Computed values

hybrid DFT (HSE06) predicts that the C-Ga pair (C_{Al}–Ga_{Al}) in alpha-aluminum oxide (charge +3, spin 1, about C1 symmetry, nucleus: Al with 6 O at 1.83 to 2.00 Å, 3.26 Å from the atom with the most spin) has a spin density integrated over the atom's Voronoi cell of -0.009 electrons, a s-orbital spin population in the atom's PAW sphere of -0.003 electrons, a p-orbital spin population in the atom's PAW sphere of -0.005 electrons and an atomic d spin population ρ_d (PAW sphere) of -0.001 electrons.

hybrid DFT (HSE06) predicts that C on Si's site next to F on C's site in 4H-SiC (P63mc) (4H polytype, charge +2, spin 1/2, on the hexagonal site of Si and the quasi-cubic site of C, about Cs symmetry, nucleus: Si with 4 C at 1.87 to 1.92 Å, 2.69 Å from the atom with the most spin, mean of 2 alike) has a spin density integrated over the atom's Voronoi cell of 0.038 electrons, a s-orbital spin population in the atom's PAW sphere of 0.008 electrons, a p-orbital spin population in the atom's PAW sphere of 0.011 electrons and an atomic d spin population ρ_d (PAW sphere) of 0.006 electrons.

r2SCAN on HSE06 geometries predicts that the Hf-O pair (Hf_{La}–O_{i}) in hexagonal lanthana (charge +2, spin 1/2, about C1 symmetry, nucleus: Hf with 6 O at 2.05 to 2.27 Å, part of the defect, 3.2 Å from the atom with the most spin) has a spin density integrated over the atom's Voronoi cell of -0.010 electrons.

r2SCAN on HSE06 geometries gives Zr-site Ru in monoclinic zirconium dioxide (charge +1, spin 3/2, about C1 symmetry, nucleus: Zr with 7 O at 2.04 to 2.25 Å, 3.2 Å from the atom with the most spin) a spin density integrated over the atom's Voronoi cell of 0.003 electrons.

hybrid DFT (HSE06) gives the P-vacancy pair (P_{Ge}–V_{Ge}) in Ge (germanium) (at the measured lattice, charge 0, spin 1/2, about Cs symmetry, nucleus: Ge with 3 Ge at 2.46 to 2.48 Å, with the most spin) (remark: probably depends on the cell's size; sensitive to the k-mesh) a spin density integrated over the atom's Voronoi cell of 0.336 electrons, a s-orbital spin population in the atom's PAW sphere of 0.050 electrons, a p-orbital spin population in the atom's PAW sphere of 0.148 electrons and an atomic d spin population ρ_d (PAW sphere) of -0.001 electrons.

r2SCAN on HSE06 geometries predicts that the Mn-Li pair (Mn_{Ga}–Li_{i}) in GaN (gallium(III) nitride) (charge +1, spin 2, about C1 symmetry, nucleus: Ga with 4 N at 1.93 to 1.96 Å, 3.01 Å from the atom with the most spin) has a spin density integrated over the atom's Voronoi cell of 0.009 electrons.

r2SCAN on HSE06 geometries gives the C-Zr pair (C_{O}–Zr_{Si}) in quartz (silicon dioxide) (P3221) (charge +1, spin 1/2, about C1 symmetry, nucleus: Si with 3 O at 1.60 to 1.72 Å and 1 C at 1.82 Å, 1.82 Å from the atom with the most spin) (remark: a lower, rearranged state exists) a spin density integrated over the atom's Voronoi cell of 0.033 electrons.

r2SCAN on HSE06 geometries gives Se on C's site in C (Fd-3m) (charge -1, spin 1/2, about Cs symmetry, nucleus: C with 3 C at 1.51 to 1.52 Å and 1 Se at 1.87 Å, 1.87 Å from the atom with the most spin, the higher in isotropic coupling's size of 2 such) (remark: this charge is never the stable one; probably depends on the cell's size) a spin density integrated over the atom's Voronoi cell of 0.087 electrons.

r2SCAN on HSE06 geometries gives the Sr-Ti pair (Sr_{Hf}–Ti_{Hf}) in monoclinic hafnia (charge -1, spin 1/2, about C1 symmetry, nucleus: Hf with 7 O at 1.98 to 2.31 Å, 2.2 Å from the atom with the most spin) (remark: this charge is never the stable one) a spin density integrated over the atom's Voronoi cell of -0.012 electrons.

hybrid DFT (HSE06) gives Si-site Mn in zinc-blende Si0.5Ge0.5 (an ordered alloy, charge 0, spin 3/2, about C3v symmetry, nucleus: Ge with 3 Si at 2.37 to 2.40 Å and 1 Mn at 2.51 Å, 2.51 Å from the atom with the most spin, mean of 3 alike) (remark: may be spin-contaminated; sensitive to the k-mesh) a spin density integrated over the atom's Voronoi cell of -0.208 electrons, a s-orbital spin population in the atom's PAW sphere of -0.017 electrons, a p-orbital spin population in the atom's PAW sphere of -0.141 electrons and an atomic d spin population ρ_d (PAW sphere) of 0.005 electrons.

DD-PBE0 on HSE06 geometries gives the B-P pair (B_{Si}–P_{Si}) in hafnon (hafnium orthosilicate) (charge +1, spin 1/2, about Cs symmetry, nucleus: Hf with 8 O at 2.06 to 2.32 Å, 2.32 Å from the atom with the most spin) a spin density integrated over the atom's Voronoi cell of -0.006 electrons.

PBEsol on HSE06 geometries gives Sn-site In in tetragonal rutile stannic oxide (charge 0, spin 1/2, about Cs symmetry, nucleus: Sn with 6 O at 1.99 to 2.15 Å, 2.15 Å from the atom with the most spin) a spin density integrated over the atom's Voronoi cell of -0.005 electrons.